Calculated properties

We ran HSE06 on Li4Pu3ZrS8 (R-3m) and found that its computed spin-resolved band gap (one channel) is 3.26 eV.